auricupride (Cu₃Au) / PBEsol + Boltzmann transport with electron-phonon scattering (remark: the same calculation in r2SCAN missed its lab check on Hall coefficients for a constant mean free path) / ordinary Hall effect (OHE) coefficient at 295 K (weak field, negative for electrons) 0.612 ×10⁻¹⁰ m³/C / 295 K carrier Hall mobility (phonon scattering only) 20 cm² V⁻¹ s⁻¹
Pt-Pb compound PtPb₄ (No. 125), DFT-r2SCAN optimised crystal structure / r2SCAN + Boltzmann transport with a constant mean free path (remark: this method missed its lab check; the mean Hall coefficient's sign depends on the scattering that is assumed) / ordinary RH (B ∥ a, B → 0, 295 K) -2.27 ×10⁻¹⁰ m³/C / low-field ordinary RH (295 K, H ∥ c) -4.63 ×10⁻¹⁰ m³/C / ordinary RH at 295 K (low-field limit, directional average, negative if electron-like) -3.06 ×10⁻¹⁰ m³/C
YRh2B2C (I4/mmm), r2SCAN structure / LAK + Boltzmann transport with a constant relaxation time (remark: the same calculation in r2SCAN missed its lab check on Hall coefficients for a constant mean free path) / ordinary RH (B ∥ a, B → 0, 295 K) 1.60 ×10⁻¹⁰ m³/C / low-field ordinary RH (295 K, H ∥ c) 1.38 ×10⁻¹⁰ m³/C / ordinary RH at 295 K (low-field limit, directional average, negative if electron-like) 1.53 ×10⁻¹⁰ m³/C
D023 Al3Zr (I4/mmm), r2SCAN structure / r2SCAN + Boltzmann transport with a constant mean free path (remark: this method missed its lab check; a component's sign depends on the scattering that is assumed) / ordinary RH (B ∥ a, B → 0, 295 K) -2.10 ×10⁻¹⁰ m³/C / low-field ordinary RH (295 K, H ∥ c) 1.19 ×10⁻¹⁰ m³/C / ordinary RH at 295 K (low-field limit, directional average, negative if electron-like) -1.00 ×10⁻¹⁰ m³/C
oP10-chromium tetraboride, structure optimized with r2SCAN, axes chosen so that b > a > c / LAK + Boltzmann transport with a constant mean free path (remark: the same calculation in r2SCAN missed its lab check; so anisotropic that a polycrystal's value can lie far from the mean) / ordinary RH (B ∥ a, B → 0, 295 K) -4.20 ×10⁻¹⁰ m³/C / ordinary Hall coefficient R0 at 295 K in a weak field parallel to b (negative for electron-like carriers) -28.2 ×10⁻¹⁰ m³/C / low-field ordinary RH (295 K, H ∥ c) 8.63 ×10⁻¹⁰ m³/C / ordinary RH at 295 K (low-field limit, directional average, negative if electron-like) -7.94 ×10⁻¹⁰ m³/C
antiperovskite Ni₃InN, DFT-r2SCAN optimised crystal structure / LAK + Boltzmann transport with a constant relaxation time (remark: the same calculation in r2SCAN missed its lab check on Hall coefficients for a constant mean free path) / ordinary Hall effect (OHE) coefficient at 295 K (weak field, negative for electrons) 6.84 ×10⁻¹⁰ m³/C
titanium copper silicide (TiCuSi) (No. 62), relaxed using the r2SCAN functional, b the shortest axis and c the longest / HSE06 + Boltzmann transport with a constant relaxation time (remark: the same calculation in r2SCAN missed its lab check on Hall coefficients for a constant mean free path) / ordinary RH (B ∥ a, B → 0, 295 K) 1.43 ×10⁻¹⁰ m³/C / ordinary Hall coefficient R0 at 295 K in a weak field parallel to b (negative for electron-like carriers) 5.40 ×10⁻¹⁰ m³/C / low-field ordinary RH (295 K, H ∥ c) 3.27 ×10⁻¹⁰ m³/C / ordinary RH at 295 K (low-field limit, directional average, negative if electron-like) 3.37 ×10⁻¹⁰ m³/C
titanium platinum silicide (TiPtSi) (No. 62), relaxed using the r2SCAN functional, b the shortest axis and c the longest / r2SCAN + Boltzmann transport with a constant relaxation time (remark: this method missed its lab check on Hall coefficients for a constant mean free path; a component's sign depends on the scattering that is assumed) / ordinary RH (B ∥ a, B → 0, 295 K) -32.1 ×10⁻¹⁰ m³/C / ordinary Hall coefficient R0 at 295 K in a weak field parallel to b (negative for electron-like carriers) 51.2 ×10⁻¹⁰ m³/C / low-field ordinary RH (295 K, H ∥ c) 3.99 ×10⁻¹⁰ m³/C / ordinary RH at 295 K (low-field limit, directional average, negative if electron-like) 7.72 ×10⁻¹⁰ m³/C
La-Pt-Zn compound La₃Pt₄Zn₄ (No. 71), r2SCAN-relaxed structure, a < b < c / LAK + Boltzmann transport with a constant mean free path (remark: the same calculation in r2SCAN missed its lab check; the mean Hall coefficient's sign depends on the scattering that is assumed; so anisotropic that a polycrystal's value can lie far from the mean) / ordinary RH (B ∥ a, B → 0, 295 K) 2.77 ×10⁻¹⁰ m³/C / ordinary Hall coefficient R0 at 295 K in a weak field parallel to b (negative for electron-like carriers) -1.93 ×10⁻¹⁰ m³/C / low-field ordinary RH (295 K, H ∥ c) -1.88 ×10⁻¹⁰ m³/C / ordinary RH at 295 K (low-field limit, directional average, negative if electron-like) -0.348 ×10⁻¹⁰ m³/C
BaNi12B6 (R-3m), r2SCAN structure / PBEsol + Boltzmann transport with a constant relaxation time (remark: the same calculation in r2SCAN missed its lab check on Hall coefficients for a constant mean free path; a component's sign depends on the scattering that is assumed) / ordinary RH (B ∥ a, B → 0, 295 K) -1.49 ×10⁻¹⁰ m³/C / low-field ordinary RH (295 K, H ∥ c) 0.118 ×10⁻¹⁰ m³/C / ordinary RH at 295 K (low-field limit, directional average, negative if electron-like) -0.951 ×10⁻¹⁰ m³/C
Ca-Zn-Sn compound CaZnSn (No. 186), DFT-r2SCAN optimised crystal structure / HSE06 + Boltzmann transport with a constant mean free path (remark: the same calculation in r2SCAN missed its lab check; the mean Hall coefficient's sign depends on the scattering that is assumed) / ordinary RH (B ∥ a, B → 0, 295 K) -0.547 ×10⁻¹⁰ m³/C / low-field ordinary RH (295 K, H ∥ c) -23.7 ×10⁻¹⁰ m³/C / ordinary RH at 295 K (low-field limit, directional average, negative if electron-like) -8.26 ×10⁻¹⁰ m³/C
tetra-auricupride (CuAu), DFT-r2SCAN optimised crystal structure / r2SCAN + Boltzmann transport with a constant mean free path (remark: this method missed its lab check; the lattice has imaginary phonons at 295 K in one or more functionals) / ordinary RH (B ∥ a, B → 0, 295 K) -0.587 ×10⁻¹⁰ m³/C / low-field ordinary RH (295 K, H ∥ c) -0.551 ×10⁻¹⁰ m³/C / ordinary RH at 295 K (low-field limit, directional average, negative if electron-like) -0.575 ×10⁻¹⁰ m³/C